Calculated properties

compound & case & functional & remark & E$_{mix}$ (reference: TaRhTe$_{4}$ and TaRhS$_{4}$ sheets of the same type) [meV/atom] \\
\hline
RhTaTe$_{3}$S & ultrathin sheet & RPBE & doubtful: it includes the strain energy of another functional's geometry & -33.87 \\